DFT results

According to DFT-r2SCAN, Ca₂PtIn [P4/mmm] (remark: without LO-TO splitting) has a maximum zone-center phonon frequency (no LO-TO splitting) of 228 1/cm.
According to r2SCAN+D3(BJ), MgNbI₄ [R-3m] (remark: without LO-TO splitting) has a maximum zone-center phonon frequency (no LO-TO splitting) of 310 1/cm.
According to DFT (LDA), Li₂BaCaAs₂ [P-3m1] (on the lattice of Li2BaCaP2) (remark: without LO-TO splitting) has a maximum zone-center phonon frequency (no LO-TO splitting) of 443 1/cm.
According to DFT-PBEsol, LiRbKSb [F-43m] (remark: without LO-TO splitting) has a maximum zone-center phonon frequency (no LO-TO splitting) of 134 1/cm.